compound	symmetry	case	functional	remark	avg. in-plane stress (+ = tension) [GPa]
In1 N2 Y1	P21/m, monoclinic	+3% biaxial strain in the (010) plane	DFT (r2SCAN)	-	8.172
IrSn4	Ccce	-0.75% biaxial strain in the (001) plane	DFT (r2SCAN)	-	-1.174
ordered Si0.5Ge2.5N4	Pm, monoclinic	+2% biaxial strain in the (001) plane	DFT-PBE	-	6.601
gamma-TiCu	P4/nmm, tetragonal	+1.5% biaxial strain in the (110) plane	DFT (LDA)	doubtful	4.055
Au2 Cu2 In3 Sn1	Pmm2, orthorhombic	+1% biaxial strain in the (010) plane	DFT (r2SCAN)	-	0.247
Ga1 N2 Y1	P3m1, trigonal	+1.2% biaxial strain in the (0001) plane	DFT-PBE	-	1.693
ordered SnS0.5Te0.5	Pm, monoclinic	+1.5% biaxial strain in the (010) plane, other dimensions held	PET-OMAD-S (machine-learned potential)	-	0.911
Al2 In1 Ni1	P2/m, monoclinic	-1.2% biaxial strain in the (001) plane	DFT-PBE	-	-1.345
PdAu2In3	Cmmm	-2% biaxial strain in the (100) plane	DFT (r2SCAN)	-	-2.379
Ba1 Nb3 O9 Sr2	P4/mmm, tetragonal	-1.5% biaxial strain in the (001) plane	DFT-PBEsol	-	-6.384
SnSi2Ge3	I-4m2	+3% biaxial strain in the (001) plane	DFT-PBEsol	-	3.247
Ge1 O6 Sc2 Ti1	R3, rhombohedral	+2% biaxial strain in the (0001) plane, other dimensions held	DFT (LDA)	-	8.322
ordered CsSn0.5Ge0.5Br1.5Cl1.5	Pmmm, orthorhombic	-1.5% biaxial strain in the (001) plane	DFT-PBEsol	-	-1.053
In4PAs3	Pmm2	+3.6% biaxial strain in the (001) plane	DFT-PBE	-	2.255
rutile magnesium difluoride	P42/mnm, tetragonal	-3.6% biaxial strain in the (001) plane, other dimensions held	DFT-PBEsol	-	-9.613
titanium orthosilicate	C2, monoclinic	+1% biaxial strain in the (001) plane	WC	-	1.490
ordered In1.5Al0.5O3	R3, rhombohedral	+2.4% biaxial strain in the (10-10) plane, other dimensions held	DFT-PBE	-	7.702
Ag1 Pt2 Zn1	P4/mmm, tetragonal	-1% biaxial strain in the (001) plane	DFT-PBE	-	-1.785
pyrochlore La2Ti2O7	Fd-3m	+3% biaxial strain in the (110) plane, other dimensions held	DFT (r2SCAN)	-	11.38
ordered BaZr0.5Ti0.5O3	P4/mmm, tetragonal	-3% biaxial strain in the (001) plane	DFT-PBE	-	-11.16
α-trisilicon tetranitride	-	-2.25% biaxial strain in the (0001) plane	DFT-PBE	-	-10.91
Ag3 Au1 In1	R3m, rhombohedral	-0.75% biaxial strain in the (0001) plane	DFT (r2SCAN)	-	-0.842
sphalerite (zinc(II) sulfide)	-	-1% biaxial strain in the (111) plane	DFT-PBEsol	doubtful	-1.806
Cd5 Mg1 S3 Te3	Pm, monoclinic	+3.6% biaxial strain in the (001) plane	DFT-PBE	-	2.555